Calculated properties

## CW (P6̄m2, #187), self-supporting film (orientation (112̄0), thickness 3.06 nm), 21-layer slab at 300 K, current in the [0001] direction
RPBE on rescaled r2SCAN geometries results
remark: not checked against measurements; functionals differ widely on its moments
ballistic conductance per width: 11.8 G₀/nm
ballistic conductance per cross-sectional area: 0.297 ×10¹⁵ S/m²
ratio to the bulk's ballistic conductance per area: 1.30
ratio to the bulk's conductivity (at the same constant relaxation time): 0.942
share of the ballistic conductance in the majority spin channel: 54 %

## Cu (Fm-3m), free-standing 1.14 nm thick (110) film, 9 atomic layers, with 5.5 N atoms/nm² adsorbed in an ordered layer on the top face, 300 K, current along [1-10]
r2SCAN results
remark: not checked against measurements; the adsorbed layer is unstable against desorbing as molecules
ballistic conductance per width (Fermi level shifted by -0.2 eV): 7.99 G₀/nm
ballistic conductance per width (Fermi level shifted by -0.1 eV): 9.00 G₀/nm
ballistic conductance per width (Fermi level shifted by +0.1 eV): 8.62 G₀/nm
ballistic conductance per width (Fermi level shifted by +0.2 eV): 7.81 G₀/nm

## Al₃Pt₂ (P3̄m1, #164), self-supporting film (orientation (101̄0), thickness 2.99 nm), 25 atomic layers, Al-terminated on both sides, T = 300 K, transport along [0001]
RPBE on rescaled r2SCAN geometries results
remark: not checked against measurements
ballistic conductance per width: 10.1 G₀/nm
ballistic conductance per cross-sectional area: 0.258 ×10¹⁵ S/m²
ratio to the bulk's ballistic conductance per area: 0.798
ratio to the bulk's conductivity (at the same constant relaxation time): 0.729

## CoSi (P2₁3, #198), self-supporting film (orientation (110), thickness 0.62 nm), 12 atomic layers, Si-terminated on both faces and cut 0.58 Å above the next Co/Si layer, ordered N adlayer of 3.7 atoms/nm² on the top face, 300 K, current along [11̄0]
PBEsol on rescaled r2SCAN geometries results
remark: not checked against measurements; functionals differ widely on its moments
ballistic conductance per width (Fermi level shifted by -0.2 eV): 2.00 G₀/nm
ballistic conductance per width (Fermi level shifted by -0.1 eV): 2.62 G₀/nm
ballistic conductance per width (Fermi level shifted by +0.1 eV): 3.03 G₀/nm
ballistic conductance per width (Fermi level shifted by +0.2 eV): 2.62 G₀/nm

## NZr (Fm3̄m, #225), self-supporting film (orientation (110), thickness 1.78 nm), 11-layer slab at 300 K, current in the [001] direction
r2SCAN results
remark: not checked against measurements; magnetic here, unlike the bulk, perhaps spuriously
ballistic conductance per width (Fermi level shifted by -0.2 eV): 17.6 G₀/nm
ballistic conductance per width (Fermi level shifted by -0.1 eV): 18.9 G₀/nm
ballistic conductance per width (Fermi level shifted by +0.1 eV): 20.9 G₀/nm
ballistic conductance per width (Fermi level shifted by +0.2 eV): 21.5 G₀/nm

## Ni (Fm3̄m, #225), self-supporting film (orientation (111), thickness 0.8 nm), 4-layer slab at 300 K, current in the [101̄] direction
PBEsol results
remark: not checked against measurements
ballistic conductance per width: 16.3 G₀/nm
ballistic conductance per cross-sectional area: 1.58 ×10¹⁵ S/m²
ratio to the bulk's ballistic conductance per area: 0.828
ratio to the bulk's conductivity (at the same constant relaxation time): 0.855
share of the ballistic conductance in the majority spin channel: 34 %

## Al₃Pd₂ (P3̄m1, #164), self-supporting film (orientation (112̄0), thickness 0.84 nm), 4-layer slab at 300 K, current in the [11̄00] direction
PBEsol + non-self-consistent spin-orbit coupling on rescaled r2SCAN geometries results
remark: not checked against measurements
ballistic conductance per width: 6.19 G₀/nm
ballistic conductance per cross-sectional area: 0.569 ×10¹⁵ S/m²
ratio to the bulk's ballistic conductance per area: 1.01
ratio to the bulk's conductivity (at the same constant relaxation time): 0.620

## Co (P6₃/mmc, #194), self-supporting film (orientation (101̄0), thickness 2.98 nm), conduction along [12̄10] at 300 K, 28 layers of atoms, each face ending in Co and cut 0.71 Å above the layer beneath
r2SCAN on rescaled PBEsol geometries results
remark: not checked against measurements; a lower magnetic state may have been missed
ballistic conductance per width (Fermi level shifted by -0.2 eV): 38.6 G₀/nm
ballistic conductance per width (Fermi level shifted by -0.1 eV): 40.1 G₀/nm
ballistic conductance per width (Fermi level shifted by +0.1 eV): 42.6 G₀/nm
ballistic conductance per width (Fermi level shifted by +0.2 eV): 43.7 G₀/nm

## NiSi (Pnma, #62), self-supporting film (orientation (010), thickness 1.17 nm), thickness: 7 atomic layers, top-side adsorbate: ordered Cl at 3.5 atoms/nm², temperature: 300 K, transport direction: [100]
PBEsol on rescaled r2SCAN geometries results
remark: not checked against measurements
ballistic conductance per width: 7.79 G₀/nm
ballistic conductance per cross-sectional area: 0.518 ×10¹⁵ S/m²
ratio to the bulk's ballistic conductance per area: 0.791
ratio to the bulk's conductivity (at the same constant relaxation time): 0.528
ratio to the clean film's ballistic conductance (along the same crystal direction): 0.863

## Al₂Cu (I4/mcm, #140), self-supporting film (orientation (101), thickness 0.75 nm), 12 atomic layers thick, terminated on each side by Al 0.34 Å above the next Cu plane before relaxation, ordered top-side F adsorption at 4.3×10¹⁴ atoms/cm², [010] transport at 300 K
r2SCAN results
remark: not checked against measurements
ballistic conductance per width (Fermi level shifted by -0.2 eV): 5.67 G₀/nm
ballistic conductance per width (Fermi level shifted by -0.1 eV): 6.02 G₀/nm
ballistic conductance per width (Fermi level shifted by +0.1 eV): 5.72 G₀/nm
ballistic conductance per width (Fermi level shifted by +0.2 eV): 5.49 G₀/nm

## Al₃Zr (I4/mmm, #139), self-supporting film (orientation (101), thickness 1.22 nm), D0_23 structure, 25-layer slab, both surfaces Al-terminated, cut plane 0.49 Å above the next Al layer, T = 300 K, current along [010]
PBEsol + non-self-consistent spin-orbit coupling on rescaled r2SCAN geometries results
remark: not checked against measurements
ballistic conductance per width (Fermi level shifted by -0.2 eV): 6.85 G₀/nm
ballistic conductance per width (Fermi level shifted by -0.1 eV): 6.77 G₀/nm
ballistic conductance per width (Fermi level shifted by +0.1 eV): 5.22 G₀/nm
ballistic conductance per width (Fermi level shifted by +0.2 eV): 5.08 G₀/nm

## HfN (Fm-3m), free-standing 2.99 nm thick (111) film, 23 atomic layers, both faces Hf-terminated, 300 K, current along [1-21]
RPBE on rescaled r2SCAN geometries results
remark: not checked against measurements; a slightly lower magnetic state may exist
ballistic conductance per width: 27.5 G₀/nm
ballistic conductance per cross-sectional area: 0.705 ×10¹⁵ S/m²
ratio to the bulk's ballistic conductance per area: 0.622
ratio to the bulk's conductivity (at the same constant relaxation time): 0.352

## NTa (P6̄m2, #187), self-supporting film (orientation (0001), thickness 3.03 nm), 21 atomic layers, Ta-terminated on both sides, T = 300 K, transport along [112̄0]
r2SCAN results
remark: not checked against measurements; magnetic here, unlike the bulk, perhaps spuriously; functionals differ widely on its moments; another spin state competes
ballistic conductance per width (Fermi level shifted by -0.2 eV): 10.9 G₀/nm
ballistic conductance per width (Fermi level shifted by -0.1 eV): 8.97 G₀/nm
ballistic conductance per width (Fermi level shifted by +0.1 eV): 6.38 G₀/nm
ballistic conductance per width (Fermi level shifted by +0.2 eV): 5.99 G₀/nm

## Mo₂N (I4₁/amd, #141), self-supporting film (orientation (101), thickness 1.12 nm), atomic layers: 18, termination: Mo on Mo/N (both surfaces), as-cut outer layer spacing: 0.94 Å, temperature: 300 K, current direction: [010]
RPBE on rescaled r2SCAN geometries results
remark: not checked against measurements
ballistic conductance per width: 6.14 G₀/nm
ballistic conductance per cross-sectional area: 0.420 ×10¹⁵ S/m²
ratio to the bulk's ballistic conductance per area: 0.455
ratio to the bulk's conductivity (at the same constant relaxation time): 0.273

## Ir (Fm-3m), free-standing 3.95 nm thick (110) film, 29 atomic layers, 300 K, current along [1-10]
PBEsol + non-self-consistent spin-orbit coupling on rescaled r2SCAN geometries results
remark: not checked against measurements; a lower magnetic state may have been missed
ballistic conductance per width: 72.1 G₀/nm
ballistic conductance per cross-sectional area: 1.42 ×10¹⁵ S/m²
ratio to the bulk's ballistic conductance per area: 0.732
ratio to the bulk's conductivity (at the same constant relaxation time): 0.596

## AsNb (I4₁md, #109), self-supporting film (orientation (112), thickness 0.68 nm), [11̄0] transport at 300 K, asymmetrically terminated film of 6 atomic planes, Nb-terminated top side decorated with ordered F adatoms at an areal density of 3.2 nm⁻²
PBEsol on rescaled r2SCAN geometries results
remark: not checked against measurements; functionals differ widely on its moments
ballistic conductance per width: 3.06 G₀/nm
ballistic conductance per cross-sectional area: 0.352 ×10¹⁵ S/m²
ratio to the bulk's ballistic conductance per area: 5.72
ratio to the bulk's conductivity (at the same constant relaxation time): 2.18
share of the ballistic conductance in the majority spin channel: 60 %
ratio to the clean film's ballistic conductance (along the same crystal direction): 0.860

## AlOs (Pm3̄m, #221), self-supporting film (orientation (111), thickness 1.82 nm), 21 atomic layers, Al-terminated on both sides, T = 300 K, transport along [12̄1]
RPBE on rescaled r2SCAN geometries results
remark: not checked against measurements
ballistic conductance per width: 18.5 G₀/nm
ballistic conductance per cross-sectional area: 0.779 ×10¹⁵ S/m²
ratio to the bulk's ballistic conductance per area: 0.581
ratio to the bulk's conductivity (at the same constant relaxation time): 0.316

## Al₃Cu₂ (P3̄m1, #164), self-supporting film (orientation (0001), thickness 2 nm), 20 atomic layers thick, terminated on each side by Al 0.95 Å above the next Cu plane before relaxation, current in the [112̄0] direction at 300 K
RPBE on rescaled r2SCAN geometries results
remark: not checked against measurements; run without spin, though it may be magnetic
ballistic conductance per width (Fermi level shifted by -0.2 eV): 16.1 G₀/nm
ballistic conductance per width (Fermi level shifted by -0.1 eV): 15.6 G₀/nm
ballistic conductance per width (Fermi level shifted by +0.1 eV): 16.0 G₀/nm
ballistic conductance per width (Fermi level shifted by +0.2 eV): 16.0 G₀/nm

## MoP (P6̄m2, #187), self-supporting film (orientation (112̄0), thickness 1.13 nm), thickness: 7 atomic layers, top-side adsorbate: ordered N at 5.6 atoms/nm², temperature: 300 K, transport direction: [11̄00]
PBEsol + non-self-consistent spin-orbit coupling on rescaled r2SCAN geometries results
remark: not checked against measurements; functionals differ widely on its moments
ballistic conductance per width: 4.35 G₀/nm
ballistic conductance per cross-sectional area: 0.300 ×10¹⁵ S/m²
ratio to the bulk's ballistic conductance per area: 0.484
ratio to the bulk's conductivity (at the same constant relaxation time): 0.149
ratio to the clean film's ballistic conductance (along the same crystal direction): 1.28

## NTa₂ (P3̄m1, #164), self-supporting film (orientation (101̄0), thickness 0.71 nm), 8 atomic planes thick, tantalum outermost on each side, initially 0.89 Å from the tantalum plane beneath, conduction along [0001] at 300 K
r2SCAN results
remark: not checked against measurements; magnetic here, unlike the bulk, perhaps spuriously; functionals differ widely on its moments
ballistic conductance per width: 6.18 G₀/nm
ballistic conductance per cross-sectional area: 0.674 ×10¹⁵ S/m²
ratio to the bulk's ballistic conductance per area: 0.730
ratio to the bulk's conductivity (at the same constant relaxation time): 0.367
share of the ballistic conductance in the majority spin channel: 44 %

## Pt₂Si (I4/mmm, #139), self-supporting film (orientation (101), thickness 0.33 nm), 3 atomic layers thick, terminated on each side by Pt 0.82 Å above the next Si plane before relaxation, current in the [11̄1̄] direction at 300 K
PBEsol + non-self-consistent spin-orbit coupling on rescaled r2SCAN geometries results
remark: not checked against measurements
ballistic conductance per width: 3.42 G₀/nm
ballistic conductance per cross-sectional area: 0.807 ×10¹⁵ S/m²
ratio to the bulk's ballistic conductance per area: 1.07
ratio to the bulk's conductivity (at the same constant relaxation time): 0.727

## Pt (Fm3̄m, #225), self-supporting film (orientation (111), thickness 1.13 nm), thickness: 5 atomic layers, top-side adsorbate: ordered F at 7.5 atoms/nm², temperature: 300 K, transport direction: [101̄]
RPBE on rescaled PBEsol geometries results
remark: not checked against measurements
ballistic conductance per width (Fermi level shifted by -0.2 eV): 21.8 G₀/nm
ballistic conductance per width (Fermi level shifted by -0.1 eV): 22.1 G₀/nm
ballistic conductance per width (Fermi level shifted by +0.1 eV): 16.6 G₀/nm
ballistic conductance per width (Fermi level shifted by +0.2 eV): 14.2 G₀/nm

## Si₂Ti (Cmcm, #63), self-supporting film (orientation (010), thickness 4.96 nm), 36 atomic layers thick, terminated on each side by Si 1.99 Å above the next Ti plane before relaxation, current in the [001] direction at 300 K
RPBE on rescaled r2SCAN geometries results
remark: not checked against measurements
ballistic conductance per width: 25.3 G₀/nm
ballistic conductance per cross-sectional area: 0.392 ×10¹⁵ S/m²
ratio to the bulk's ballistic conductance per area: 1.07
ratio to the bulk's conductivity (at the same constant relaxation time): 0.975

## CoSi2 (Fm-3m), free-standing 1.13 nm thick (110) film, 6 atomic layers, with 5 N atoms/nm² adsorbed in an ordered layer on the top face, 300 K, current along [1-10]
RPBE on rescaled r2SCAN geometries results
remark: not checked against measurements
ballistic conductance per width (Fermi level shifted by -0.2 eV): 8.13 G₀/nm
ballistic conductance per width (Fermi level shifted by -0.1 eV): 7.66 G₀/nm
ballistic conductance per width (Fermi level shifted by +0.1 eV): 7.24 G₀/nm
ballistic conductance per width (Fermi level shifted by +0.2 eV): 7.55 G₀/nm